Task: estimate the r²SCAN+rVV10 result for a Cl atom (bonded to Nb) of intact adsorbed NbCl5 on pristine Rh(111) (coverage 1.01 × 10¹⁴ cm⁻²) (remark: at best metastable, as a reacted form is lower).
Answer: Cl-Nb bond distance 2.36 angstrom and vertical offset Δz from the highest non-H atom of the pre-adsorption surface 4.5 angstrom